Computed values

## unsupported 8-cation-layer HfO2 (011) slab cleaved from the monoclinic P21/c phase, at +3% biaxial strain, bare
r²SCAN+rVV10 results
remark: this method missed its lab check
cation layer 1–2 spacing change vs. bulk (layer 1 at surface, avg. of both sides): -21.8 %
cation layer 2–3 spacing change vs. bulk (layer 1 at surface, avg. of both sides): 8.0 %
cation layer 3–4 spacing change vs. bulk (layer 1 at surface, avg. of both sides): -4.7 %
cation layer 4–5 spacing change vs. bulk (layer 1 at surface, avg. of both sides): 2.5 %

## slab model of the orthorhombic Pca21 Hf0.5Zr0.5O2 (110) surface (free-standing, 8 cation layers), polar axis c, Hf and Zr in alternate planes, with 4 H2O taken up on each face per 37 Å² cell
r²SCAN+rVV10 results
remark: not checked against measurements
cation layer 1–2 spacing change vs. bulk (layer 1 at surface, avg. of both sides): 1.6 %
cation layer 2–3 spacing change vs. bulk (layer 1 at surface, avg. of both sides): -1.2 %
cation layer 3–4 spacing change vs. bulk (layer 1 at surface, avg. of both sides): 1.5 %
cation layer 4–5 spacing change vs. bulk (layer 1 at surface, avg. of both sides): -0.8 %

## slab model of the orthorhombic Pca21 ZrO2 (011) surface (free-standing, 8 cation layers), polar axis c, with 1 HCl taken up on each face per 38 Å² cell
r²SCAN+rVV10 results
remark: not checked against measurements; it may have no barrier to the lower form; only metastable
bulk-referenced out-of-plane strain between cation planes 1 and 2 (labeled from the face with positive bound polarization charge): -17.9 %
bulk-referenced out-of-plane strain between cation planes 2 and 3 (labeled from the face with positive bound polarization charge): 10.5 %
bulk-referenced out-of-plane strain between cation planes 3 and 4 (labeled from the face with positive bound polarization charge): -3.3 %
bulk-referenced out-of-plane strain between cation planes 4 and 5 (labeled from the face with positive bound polarization charge): 5.3 %
bulk-referenced out-of-plane strain between cation planes 5 and 6 (labeled from the face with positive bound polarization charge): -4.8 %
bulk-referenced out-of-plane strain between cation planes 6 and 7 (labeled from the face with positive bound polarization charge): 7.8 %